{"compound": "TaCl5 on the (0001) surface of θ-TaN with a full NH layer in the positions of the next N", "system": "intact molecule, surface coverage 1.12 nm^-2", "method": "rev-vdW-DF2", "remark": "not checked against measurements; an idealized termination", "energy of adsorption, negative when adsorption is favorable [eV]": -0.77}
{"compound": "1,2,4-triazole adsorbed on Si(100)-(2×1), with one OH and one H on each dimer, and every OH on the same side of the row", "system": "coverage 0.85 per nm², intact", "method": "r²SCAN+rVV10", "remark": "not checked against measurements", "energy of adsorption, negative when adsorption is favorable [eV]": -0.83}
{"compound": "Ge2H6 adsorbed on the hydroxylated (0001) surface of α-Al2O3, with 15.3 bridging OH groups per nm²", "system": "intact molecule, surface coverage 0.73 nm^-2", "method": "HSE06-D3//r²SCAN+rVV10", "remark": "not checked against measurements", "energy of adsorption, negative when adsorption is favorable [eV]": -0.53}
{"compound": "Mo(111) with adsorbed MoOBr2", "method": "r²SCAN+rVV10//rev-vdW-DF2", "remark": "the same calculation in rev-vdW-DF2 missed its lab check", "Ead (negative = bound) [eV]": -6.98, "formation energy ΔEf with respect to solid molybdenum and gaseous HBr, H2O and H2 [eV]": -6.19}
{"compound": "Hf(NEtMe)4 adsorbed on bare C54-TiSi2(001)", "system": "intact molecule, surface coverage 0.64 nm^-2", "method": "r²SCAN+rVV10", "remark": "not checked against measurements; the thin slab distorts; the surface is metastable, as it has a lower form", "energy of adsorption, negative when adsorption is favorable [eV]": -2.94}
{"compound": "SiMe3(NMe2) adsorbed on bare InP(110)", "system": "intact molecule, surface coverage 0.68 nm^-2", "method": "HSE06-D3//r²SCAN+rVV10", "remark": "the same calculation in r2SCAN+rVV10 missed its lab check", "energy of adsorption, negative when adsorption is favorable [eV]": -1.28}
{"compound": "SiMe3(NMe2) adsorbed on fluorinated anatase TiO2(101), with 5.2 terminal F and 5.2 bridging F per nm²", "system": "intact molecule, surface coverage 0.86 nm^-2", "method": "RPBE-D3//r²SCAN+rVV10", "remark": "not checked against measurements; its spin isn't that in which it was relaxed; the gap nearly closes, so it's sensitive to the cell and method", "energy of adsorption, negative when adsorption is favorable [eV]": -0.86}
{"compound": "Pt(111) with adsorbed CH2CHOH", "method": "RPBE//rev-vdW-DF2", "remark": "the same calculation in rev-vdW-DF2 missed its lab check", "Ead (negative = bound) [eV]": -0.59, "reaction energy to form it from the gases CH4, H2O and H2 [eV]": 2.57}
{"compound": "TiN(100) slab, N/Ti-terminated, with adsorbed atomic I", "method": "r²SCAN+rVV10//rev-vdW-DF2", "remark": "the same calculation in rev-vdW-DF2 missed its lab check", "Ead (negative = bound) [eV]": -3.23, "E_f (vs. HI(g), H2(g)) [eV]": -2.14}
{"compound": "W(110) with adsorbed HCN", "method": "rev-vdW-DF2", "remark": "this method missed its lab check", "Ead (negative = bound) [eV]": -3.62, "reaction energy to form it from the gases CH4, NH3 and H2 [eV]": -0.41}
{"compound": "C2H6 adsorbed on α-cristobalite SiO2(101) with 4.9 Si-CH3 per nm²", "system": "coverage 0.61 per nm², intact", "method": "RPBE-D3//r²SCAN+rVV10", "remark": "not checked against measurements", "energy of adsorption, negative when adsorption is favorable [eV]": -0.25}
{"compound": "Al(N(CH3)2)2(acac)(ads) on Al3Sc(111) (Al/Sc termination)", "system": "acac: acetylacetonate", "method": "r²SCAN+rVV10//rev-vdW-DF2", "remark": "the same calculation in rev-vdW-DF2 missed its lab check", "Ead (negative = bound) [eV]": -2.18, "formation energy referenced to solid Al and gas-phase CH4, H2O, NH3 and H2 [eV]": 5.72}
{"compound": "Al2Me6 adsorbed on bare Cu(111)", "system": "coverage 1.14 per nm², intact", "method": "vdW-DF2", "remark": "the same calculation in r2SCAN+rVV10 missed its lab check", "energy of adsorption, negative when adsorption is favorable [eV]": -0.51}
{"compound": "XeF2 adsorbed on the clean m-ZrO2(-111) surface", "system": "intact molecule, surface coverage 0.75 nm^-2", "method": "RPBE-D3//r²SCAN+rVV10", "remark": "not checked against measurements; at best metastable, as a reacted form is lower in r2SCAN+rVV10", "energy of adsorption, negative when adsorption is favorable [eV]": -0.59}
{"compound": "HBr* on bixbyite In2O3(111) fluorinated with 3.4 bridging F per nm²", "system": "intact molecule, surface coverage 0.56 nm^-2", "method": "HSE06-D3//r²SCAN+rVV10", "remark": "not checked against measurements; at best metastable, as a reacted form is lower in r2SCAN+rVV10", "energy of adsorption, negative when adsorption is favorable [eV]": -0.55}
{"compound": "SiCl3OH on Si-terminated h-MoSi2(10-11)", "method": "RPBE//rev-vdW-DF2", "remark": "the same calculation in rev-vdW-DF2 missed its lab check", "Ead (negative = bound) [eV]": 0.14, "formation energy relative to H2O(g), SiH4(g), HCl(g) and H2(g) [eV]": -2.69}
{"compound": "SiF3N(CH3)2 on the silicon-terminated IrSi(011) surface, Miller index referred to axes b < a < c", "method": "RPBE//rev-vdW-DF2", "remark": "the same calculation in rev-vdW-DF2 missed its lab check", "Ead (negative = bound) [eV]": 0.13, "ΔEf (references: CH4(g), NH3(g), SiH4(g), HF(g), H2(g)) [eV]": -1.51}
{"compound": "GeH4 on the fluorinated β-Ga2O3(010) surface carrying 2.9 terminal and 8.7 bridging F atoms per nm²", "system": "intact molecule, surface coverage 0.73 nm^-2", "method": "rev-vdW-DF2//r²SCAN+rVV10", "remark": "not checked against measurements; the surface is metastable, as it has a lower form", "energy of adsorption, negative when adsorption is favorable [eV]": -0.56}
{"compound": "butanal adsorbed on Ru(0001), with a full layer of H in fcc hollows", "system": "intact molecule, surface coverage 0.99 nm^-2", "method": "rev-vdW-DF2", "remark": "not checked against measurements; at best metastable, as a reacted form is lower in r2SCAN+rVV10", "energy of adsorption, negative when adsorption is favorable [eV]": -0.42}
{"compound": "CO adsorbed on bare β-Mo2N(001)", "system": "coverage 0.69 per nm², intact", "method": "rev-vdW-DF2", "remark": "the same calculation in r2SCAN+rVV10 missed its lab check; the surface is metastable, as it has a lower form", "energy of adsorption, negative when adsorption is favorable [eV]": -1.92}
{"compound": "ZnEt2 adsorbed on bare rutile SnO2(110)", "system": "intact molecule, surface coverage 0.78 nm^-2", "method": "rev-vdW-DF2//r²SCAN+rVV10", "remark": "not checked against measurements; the gap nearly closes, so it's sensitive to the cell and method; depends on the slab's thickness; at best metastable, as a reacted form is lower in r2SCAN+rVV10", "energy of adsorption, negative when adsorption is favorable [eV]": -1.29}
{"compound": "CoSi(100) slab, Co/Si-terminated, with adsorbed atomic I", "method": "r²SCAN+rVV10//rev-vdW-DF2", "remark": "the same calculation in rev-vdW-DF2 missed its lab check; the slab's lower magnetic state isn't used", "Ead (negative = bound) [eV]": -2.79, "E_f (vs. HI(g), H2(g)) [eV]": -1.70}
{"compound": "SiCl2I2 adsorbed on Si-terminated t-WSi2(112)", "method": "RPBE//rev-vdW-DF2", "remark": "the same calculation in rev-vdW-DF2 missed its lab check; an adsorbate has partly split", "Ead (negative = bound) [eV]": -0.47, "formation energy relative to HCl(g), SiH4(g), HI(g) and H2(g) [eV]": -2.96}
{"compound": "SiF3N(CH3)2 on the silicon-terminated PtSi(011) surface, Miller index referred to axes b < a < c", "method": "r²SCAN+rVV10//rev-vdW-DF2", "remark": "the same calculation in rev-vdW-DF2 missed its lab check", "Ead (negative = bound) [eV]": -1.09, "ΔEf (references: CH4(g), NH3(g), SiH4(g), HF(g), H2(g)) [eV]": -3.74}